r2SCAN shifted to the HSE06 gap predicts that Ag2AlF5 (space group Cmcm) has a direct absorption onset at α = 1 μm⁻¹ of 4.45 eV, a calculated optical absorption onset relative to Eg of 0.75 eV, a direct absorption onset at α = 10 μm⁻¹ of 6.70 eV, a direct absorption coefficient at 589 nm of 0.00 per μm and a maximum theoretical PV efficiency for a 0.5-micrometer-thick absorber (direct absorption only) of 0.0 %. r2SCAN shifted to the HSE06 gap predicts that silver vanadium phosphorus oxide (Ag2VO2(PO4)) (space group C2/m) has a direct absorption onset at α = 1 μm⁻¹ of 3.45 eV, a calculated optical absorption onset relative to Eg of 0.19 eV, a direct absorption onset at α = 10 μm⁻¹ of 3.74 eV, a direct absorption coefficient at 589 nm of 0.00 per μm and a maximum theoretical PV efficiency for a 0.5-micrometer-thick absorber (direct absorption only) of 1.6 %.